DFT results

crystal & symmetry & theory & remark & maximum zone-center phonon frequency (no LO-TO splitting) [cm^-1] \\
\hline
MgZn5Te6 & R3 & SevenNet-0 (machine-learned potential) & without LO-TO splitting & 246 \\